Calculated properties

Compound, Space group, Theory, ρ [g/cm3], ⟨dNN⟩ [Å], Cell length a [Å], Cell parameter along the b axis [Å], Unit-cell edge length c [Å], Average distance d_avg from K to the 5 nearest atoms [Å]
K3NaBa2Sn2O8, P1, DFT (PBEsol), 4.768, 2.274, 6.356, 6.890, 7.366, 2.676